Relaxed structures from a DFT study of Co on Ga's site in GaAlAs2 (P-4m2)

They can include metastable forms and reference structures, such as a clean host or a free molecule. Learned potentials proposed many of the starting structures, and made any amorphous part.

A periodic cell (Al12As24CoGa11, charge +1, atomic moments summing to 1.6 μB), relaxed in DD-RSH-CAM:
48
Lattice="-4.0142 -8.0284 -5.6691 4.0142 -8.0284 5.6691 -8.0284 4.0142 5.6691" pbc="T T T"
Al -6.027 -6.033 -2.848
As -2.005 -12.053 -1.422
As -6.024 -8.038 -1.438
As -2.005 -8.034 -1.429
As -6.005 -4.016 -1.437
As -2.004 -4.006 -1.431
Ga -4.019 -8.027 -0.007
Ga -0.001 -8.027 -0.002
Ga -8.026 -4.019 -0.011
Ga -4.012 -4.017 -0.004
As 0.016 -14.021 1.445
As -4.013 -10.038 1.426
As -0.005 -10.032 1.439
As -8.022 -6.027 1.424
As -4.013 -6.025 1.422
As -0.003 -6.021 1.429
As -8.016 -2.007 1.421
As -4.007 -2.009 1.42
As 0.017 -2.035 1.44
Al -6.025 -10.026 2.832
Al -2.015 -10.031 2.835
Al 1.999 -10.023 2.836
Al -10.031 -6.025 2.828
Al -6.017 -6.012 2.824
Al -2.011 -6.018 2.823
Al 1.997 -6.026 2.827
Al -10.018 -2.009 2.828
Al -6.012 -2.016 2.82
Al -2 -2.012 2.819
As -5.987 -12.039 4.233
As -6.024 -8.02 4.237
As -2.023 -8.021 4.242
As 1.997 -8.017 4.248
As -6.024 -4.015 4.238
As -2.01 -4.021 4.238
As -6.021 -0.01 4.229
Ga -8.028 -8.024 5.66
Ga -4.021 -8.027 5.664
Ga -0.006 -8.038 5.651
Ga -4.019 -4.011 5.668
Ga -0.005 -4.01 5.664
Ga -8.027 0.002 5.658
Ga -4.02 0 5.663
As -4.023 -6.017 7.1
As -0.005 -6.021 7.091
As -4.015 -2.011 7.101
Al -2.02 -6.026 8.499
Co -4.016 -4.021 11.325

A periodic cell (Al12As24CoGa11, atomic moments summing to 2.2 μB), relaxed in DD-RSH-CAM:
48
Lattice="-4.0142 -8.0284 -5.6691 4.0142 -8.0284 5.6691 -8.0284 4.0142 5.6691" pbc="T T T"
Al -2.012 -10.05 -2.837
Al -6.009 -6.006 -2.839
Al -2.008 -6.004 -2.837
As -2.007 -12.066 -1.435
As -6.027 -8.026 -1.438
As -2.001 -8.027 -1.438
As -6.018 -4.002 -1.421
As -2.003 -3.991 -1.427
Ga -0.007 -12.05 -0.005
Ga -4.015 -8.028 -0.015
Ga -8.033 -4.013 -0.014
Ga -4.013 -4.008 -0.004
As -4.008 -10.034 1.408
As -0.001 -10.036 1.425
As -8.03 -6.019 1.43
As -4.016 -6.023 1.419
As -0.006 -6.022 1.426
As -8.029 -2.006 1.432
As -4.011 -1.999 1.429
As 0.007 -14.034 1.459
As 0.002 -2.024 1.459
Al -6.003 -10.061 2.823
Al -2.011 -10.037 2.823
Al 1.999 -6.051 2.825
Al -6.023 -6.027 2.825
Al -2.013 -6.027 2.827
Al -6.019 -2.002 2.825
Al -1.998 -2.017 2.833
As -6.011 -12.04 4.237
As -6.031 -8.04 4.231
As -2.022 -8.034 4.238
As 2 -8.033 4.24
As -6.021 -4.016 4.232
As -2.016 -4.028 4.24
As -6.02 0.009 4.231
Ga 0.003 -8.028 5.646
Ga -4.025 -8.031 5.666
Ga -8.028 -4.012 5.66
Ga -4.016 -4.015 5.67
Ga -0.001 -4.023 5.661
Ga -8.027 0.008 5.662
Ga -4.015 0.002 5.667
As -4.011 -6.025 7.1
As 0.01 -6.03 7.092
As -4.012 -2.009 7.1
Al -6.025 -5.997 8.492
Al -1.988 -5.995 8.495
Co -4.01 -4.018 11.33

A periodic cell (Al12As24CoGa11, charge -1, atomic moments summing to 2.8 μB), relaxed in DD-RSH-CAM:
48
Lattice="-4.0142 -8.0284 -5.6691 4.0142 -8.0284 5.6691 -8.0284 4.0142 5.6691" pbc="T T T"
Al -2.036 -10.057 -2.84
Al -5.987 -6.001 -2.844
Al -2.032 -5.994 -2.84
As -2.005 -8.025 -1.453
As -2.004 -12.059 -1.438
As -6.02 -8.028 -1.444
As -6.021 -4.007 -1.421
As -2.001 -3.998 -1.43
Ga -0.006 -12.046 0.005
Ga -8.027 -8.028 0
Ga -4.01 -8.028 -0.01
Ga -0.006 -8.026 -0.005
Co -12.04 -4.013 -0.001
Ga -8.035 -4.012 -0.004
Ga -4.013 -4.01 -0.001
Ga -0.003 -4.008 0.008
As 0.008 -14.03 1.427
As -4.007 -10.033 1.412
As -0.003 -10.031 1.41
As -8.034 -6.021 1.434
As -4.014 -6.023 1.425
As -0.005 -6.025 1.413
As -8.034 -2.004 1.433
As -4.008 -2.003 1.43
As 0.001 -2.024 1.429
Al -6.003 -10.062 2.835
Al -2.003 -10.038 2.828
Al 1.99 -10.013 2.835
Al 1.989 -6.053 2.838
Al -6.024 -6.029 2.832
Al -2.004 -6.029 2.833
Al -6.02 -2 2.829
Al -1.979 -2.023 2.827
As -6.004 -12.043 4.228
As -6.026 -8.038 4.23
As -2.016 -8.035 4.237
As 1.996 -8.036 4.227
As -6.024 -4.014 4.228
As -2.018 -4.024 4.24
As -6.021 0.006 4.231
Ga -4.018 -8.025 5.669
Ga 0.009 -8.028 5.654
Ga -4.018 -4.015 5.672
Ga 0.001 -4.023 5.664
As -4.013 -6.022 7.104
As 0.016 -6.03 7.094
As -4.015 -2.008 7.102
Al -1.983 -5.997 8.504

A periodic cell (Al12As24CoGa11, charge -2, atomic moments summing to 2.5 μB), relaxed in DD-RSH-CAM with forces of up to 0.11 eV/Å left:
48
Lattice="-4.0142 -8.0284 -5.6691 4.0142 -8.0284 5.6691 -8.0284 4.0142 5.6691" pbc="T T T"
Co -4.008 -8.034 -5.659
Al -2.034 -10.051 -2.835
Al -5.989 -6.011 -2.847
Al -2.034 -5.999 -2.834
As -6.013 -8.024 -1.451
As -2.01 -8.024 -1.452
As -2 -12.067 -1.443
As -6.024 -4.005 -1.43
As -1.992 -3.991 -1.432
Ga -0.001 -12.053 0.018
Ga -8.012 -8.024 0.008
Ga -4.009 -8.023 0.001
Ga -0.013 -8.026 -0.001
Ga -8.042 -4.007 -0.011
Ga -4.012 -4.009 -0.001
As 0.007 -14.041 1.432
As -4.009 -10.035 1.405
As -0.004 -10.029 1.405
As -8.037 -6.007 1.43
As -4.019 -6.013 1.421
As -0.009 -6.025 1.407
As -8.04 -2.015 1.432
As -4.013 -2.011 1.427
As 0 -2.023 1.436
Al -6.002 -10.063 2.834
Al -2.004 -10.029 2.828
Al 1.99 -9.997 2.837
Al 1.986 -6.069 2.838
Al -6.025 -6.033 2.833
Al -2.007 -6.04 2.832
Al -6.022 -2 2.83
Al -1.981 -2.013 2.827
As -6.01 -12.042 4.223
As -6.022 -8.04 4.231
As -2.01 -8.037 4.236
As 1.998 -8.035 4.239
As -6.032 -4.016 4.225
As -2.024 -4.026 4.23
As -6.007 0.007 4.225
Ga -4.008 -8.026 5.676
Ga 0.013 -8.033 5.665
Ga -4.026 -4.016 5.673
Ga 0 -4.02 5.665
Ga -8.014 0.01 5.679
As -4.018 -6.014 7.101
As 0.011 -6.028 7.084
As -4.019 -2.015 7.098
Al -1.983 -5.994 8.502

A periodic cell (Al12As24CoGa11, charge -3, atomic moments summing to 1.7 μB), relaxed in DD-RSH-CAM with forces of up to 0.13 eV/Å left:
48
Lattice="-4.0142 -8.0284 -5.6691 4.0142 -8.0284 5.6691 -8.0284 4.0142 5.6691" pbc="T T T"
Al -5.952 -6 -2.863
Al -2.053 -10.057 -2.845
Al -2.055 -5.994 -2.848
As -6.018 -8.023 -1.454
As -2.004 -8.025 -1.455
As -1.997 -12.064 -1.439
As -6.016 -4.003 -1.428
As -1.993 -3.993 -1.435
Ga 0.004 -12.083 0.02
Ga -8.02 -8.029 0.014
Ga -4.006 -8.028 -0.004
Ga -0.011 -8.031 0.005
Ga -8.045 -4.008 -0.011
Ga -4.011 -4.001 0.002
Ga -0.005 -3.976 0.034
As 0.022 -14.099 1.393
As -4.008 -10.037 1.401
As -0.006 -10.048 1.397
As -8.037 -6.008 1.431
As -4.017 -6.012 1.413
As -0.009 -6.02 1.401
As -8.034 -2.015 1.437
As -4.006 -2.006 1.427
As 0.015 -1.97 1.413
Al -2.002 -10.029 2.829
Al 1.982 -9.991 2.839
Al 1.98 -6.073 2.845
Al -6.025 -6.024 2.832
Al -2.007 -6.035 2.832
Al -6.016 -1.992 2.832
Al -1.95 -2.016 2.814
Al -5.99 -10.098 2.857
As -6.021 -8.039 4.219
As -2.024 -8.033 4.235
As 1.987 -8.034 4.226
As -6.025 -4.009 4.231
As -2.023 -4.022 4.232
As -6.021 0.016 4.234
As -6.038 -12.04 4.281
Co 3.967 -8.05 5.629
Ga -4.018 -8.028 5.684
Ga 0.014 -8.03 5.655
Ga -4.019 -4.019 5.686
Ga 0.002 -4.028 5.67
As -4.009 -6.017 7.113
As 0.02 -6.031 7.086
As -4.013 -2.018 7.108
Al -1.964 -5.957 8.527

A periodic cell (Al12As24CoGa11, atomic moments summing to 3.4 μB), relaxed in DD-RSH-CAM:
48
Lattice="-4.0142 -8.0284 -5.6691 4.0142 -8.0284 5.6691 -8.0284 4.0142 5.6691" pbc="T T T"
Al -2.029 -10.056 -2.845
Al -5.991 -6.001 -2.849
Al -2.029 -5.994 -2.845
As -2.005 -12.062 -1.428
As -6.023 -8.026 -1.438
As -2.007 -8.025 -1.445
As -6.018 -4.004 -1.418
As -2.001 -3.996 -1.423
Ga -0.003 -12.051 -0.003
Ga -4.013 -8.03 -0.014
Ga -8.034 -4.008 -0.019
Ga -4.012 -4.009 -0.006
Ga -0.004 -4.001 0.002
As 0.007 -14.025 1.439
As -4.006 -10.033 1.417
As -0.003 -10.035 1.412
As -8.035 -6.017 1.434
As -4.015 -6.023 1.429
As -0.004 -6.023 1.415
As -8.034 -2.007 1.44
As -4.008 -2.006 1.44
As 0.002 -2.029 1.445
Al -6.001 -10.063 2.829
Al -2.001 -10.035 2.821
Al 1.99 -10.011 2.824
Al 1.989 -6.052 2.829
Al -6.025 -6.026 2.825
Al -2.003 -6.028 2.823
Al -6.02 -1.999 2.826
Al -1.981 -2.022 2.824
As -6.004 -12.043 4.231
As -6.024 -8.037 4.234
As -2.021 -8.034 4.243
As 1.989 -8.037 4.231
As -6.021 -4.015 4.237
As -2.012 -4.027 4.244
As -6.023 0.007 4.239
Ga 0.005 -8.034 5.648
Ga -4.02 -8.027 5.668
Ga -8.034 -4.012 5.658
Ga -4.011 -4.012 5.666
Ga 0.002 -4.026 5.664
Ga -4.014 0.001 5.665
As -4.014 -6.021 7.108
As 0.014 -6.037 7.099
As -4.015 -2.009 7.109
Al -1.985 -5.996 8.498
Co -4.014 -4.015 11.328
